Simulation summary

At the r2SCAN+rVV10 level, TaCu2LiS4 (P-42m, No. 111) shows a formation energy of -0.9 eV/atom.